Computed values

1. MeSH adsorbed on bare Rh(111), coverage 1.01 per nm², intact: RPBE (remark: the same calculation in r2SCAN+rVV10 missed its lab check; at best metastable, as a reacted form is lower in r2SCAN+rVV10) adsorbate binding energy Eb (more negative = stronger binding) -0.65 eV
2. non-crystalline Si3N4 with 4.3 surface NH2 and 4.3 surface NH per square nanometer, reaction [C7H5O2]* + HfCl4 → Cl* + [C7H5O2]HfCl3 at a full inhibitor layer of benzoic acid (bound by PhCOOH + NH2* → C7H5O2* + NH3; 4.3 per nm²), surface cell area 1.16 nm², p = 10 Pa: transition-state theory on r2SCAN+rVV10 (remark: not checked against measurements; a higher saddle may lie on the way; its edge-sharing tetrahedra may be unusually reactive; one patch of a glass that a learned potential made; the slab has a lower form; with estimated vibrations) log10 of the net rate per site in s⁻¹ at 150 °C, for this reaction in the absence of competing ones -30.3, log10 of the net rate per site in s⁻¹ at 250 °C, for this reaction in the absence of competing ones -24.9, log10 of the net rate per site in s⁻¹ at 350 °C, for this reaction in the absence of competing ones -21.2
3. monoclinic HfO2, N_O, charge +2, spin 1/2, on the O site with 3 Hf at a mean 2.08 Å, about C1 symmetry, nucleus: Hf with 7 O at 2.05 to 2.27 Å, 3.1 Å from the atom with the most spin: PBEsol on HSE06 geometries (remark: the isotropic part lacks core polarization) isotropic hyperfine coupling constant of ¹⁷⁷Hf 19.6 MHz, ¹⁷⁷Hf anisotropic hyperfine parameter b (A∥ = a + 2b) 1.90 MHz
4. low-density amorphous InGaZnO4 (5.53 g/cm³), O atom (bonded to 2 In and 1 Ga; 3.93 Å from the defect) at interstitial H (charge -1; as H on metal; nearest metals Ga at 1.6 Å, Zn at 2.0 Å, Ga at 2.6 Å, Zn at 3.1 Å and In at 3.2 Å): HSE06 on r2SCAN geometries (remark: such values missed their lab check; a learned potential made the glass; usually not the lowest form at this charge) electric quadrupole coupling constant C_Q of the O-17 nucleus 5.13 MHz
5. α-AlF3(01-12) with one added AlF3 unit, reaction Al* + 3 F* + 2 CH3SH(g) → AlF(SCH3)2(g) + 2 HF(g) at the added Al atom (originally bonded to 5 F), 1.92 nm² cell: HSE06-D3(BJ)//r2SCAN+rVV10 (remark: r2SCAN+rVV10 missed its lab check on which materials etch) total reaction energy per atom removed 4.49 eV
6. Pb-doped anatase TiO2 with 1 Pb substituting for Ti and 1 oxygen vacancy per 8 formula units, most stable configuration found, cell and ions fully relaxed, Cm symmetry: DFT (PBEsol) (remark: not checked against measurements; the anatase cell is partly reconstructed) minimum Γ-point optical phonon wavenumber (23-atom cell, without LO/TO splitting) 49 cm⁻¹, frequency of the highest zone-center optical mode (23 atoms per cell, no LO/TO splitting) 923 cm⁻¹
7. β-Ga2O3, Mg_Ga, charge state +1, S = 1, Ga site with 6 O neighbors at 2.00 Å on average, approximate C1 symmetry: PBEsol on HSE06 geometries sum of Ga atomic spin populations -0.03 electrons, sum of Mg atomic spin populations -0.01 electrons, sum of O atomic spin populations 2.04 electrons
8. a shorted capacitor of polar (Pca21) Hf0.5Zr0.5O2 (001) between W(110) electrodes, 8 cation planes thick, ordered alloy, bcc W strained to fit the film, abrupt single-domain model, polarization counted from cubic fluorite, with 1/2 O removed and 1/2 N added for each outermost cation at its top interface, polarized away from the top interface: LDA on r2SCAN+rVV10 geometries (remark: the same calculation in HSE06 missed its lab check) electron Schottky barrier height with polarization pointing away from the interface 1.36 eV, electron SBH at the interface on the head side of the polarization vector 1.54 eV, p-type SBH (polarization away from the interface) 2.65 eV, hole SBH at the interface on the head side of the polarization vector 2.47 eV
9. ruthenium cluster (4 atoms) on SiO2 (α-cristobalite, (101) surface, 4.9 NH2 per nm²), unreacted on the surface: rev-vdW-DF2 (remark: the same calculation in r2SCAN+rVV10 missed its lab check; may include a change of the surface itself; the surface is metastable, as it has a lower form; the flat form isn't level) energy of the heaped or upright form less the flat-lying form 0.08 eV
10. wurtzite AlN in P63mc, Sb on N's site, charge 0, atom: Al with 3 N at 1.87 Å and 1 Sb at 2.36 Å, 2.4 Å from the defect: r2SCAN ΔSCF (remark: such values missed their lab check, which had only other elements) change in aluminum 2p binding energy from its perfect-crystal value -0.60 eV, initial-state contribution to the Al 2p core-level shift relative to the perfect crystal -0.24 eV, final-state term of the Al 2p CLS (referenced to the defect-free bulk) -0.36 eV
11. amorphous Al2O3 with 7.2 OH groups/nm², surface O atom (bonded to H and 2 Al, and to Mg of the adsorbate; donating an H bond to O; 1.3 Å below the adsorbate-free surface's top heavy atom) beside intact adsorbed MgCp2, at a coverage of 0.90/nm²: HSE06 ΔSCF on r2SCAN+rVV10 geometries (remark: its lab check passed, but had no case like this; one small patch, and a learned potential made the glass; the surface is metastable, as it has a lower form; partly dissociated, with a bond stretched by over 18%; a bond of the surface opens) O 1s core ionization energy (relative to the vacuum level of the surface with no adsorbate, calibrated using one experimental peak) 537.31 eV, O 1s chemical shift referenced to the substrate's own O 1s line 1.31 eV
12. an N dangling bond (backed by two Si and one Ga) near the interface of Si3N4 on the polar faces of GaN, 1.3 Å into the amorphous Si3N4 from interface 1, the Ga face, (0001), of GaN against Si3N4, total charge 0, reaction: N-H + H′2 → N-H′ + HH′: HSE06 hybrid DFT (remark: one path at one site in one model; an end point may not be fully relaxed; more than one step, with one saddle converged; the path dips below its end; not checked against measurements) activation energy for the reverse reaction, Ea,r 1.23 eV
13. free-standing (011) slab of nonpolar orthorhombic (Pbcn) ZrO2 with 7 cation layers, indices based on a 5.0 × 5.6 × 5.2 Å unit cell, bare surfaces: r2SCAN+rVV10 (remark: not checked against measurements; the Pbcn crystal isn't quite a minimum; the film left that phase as it relaxed, and what it became depends on the search) surface excess energy per unit area relative to the parent crystal, averaged over both sides 1.802 J m-2, ΔE_tot w.r.t. the bulk P21/c phase 760.0 meV per cation, absolute vacuum-level difference between the two surfaces 0.00 eV
14. CH2CO adsorbed on Si-terminated MnP-type RhSi(011) (axes b < a < c): rev-vdW-DF2 (remark: this method missed its lab check) adsorption energy ΔE_ads (exothermic negative) -1.69 eV, formation energy taking CH4(g), H2O(g) and H2(g) as reference states 2.17 eV
15. monoclinic P21/c HfO2 with 12.5% of the cation sites substituted by W and 6.25% left vacant for charge compensation, cell and ions relaxed to zero stress, single Hf26W4O64 SQS cell: r2SCAN+rVV10 average QTAIM atomic charge of W 3.09 e, average QTAIM atomic charge of Hf 2.72 e, average QTAIM atomic charge of O -1.30 e
16. perovskite modification of KTaO3, epitaxial (001) film, -3% in-plane biaxial strain, I4cm symmetry, axes apc ≤ bpc: DFT-LDA (remark: not checked against measurements; functionals give different space groups) average a-axis polar displacement of tantalum atoms 0.000 Å, average Ta polar off-centering along b 0.000 Å, site-averaged Ta polar displacement δc 0.161 Å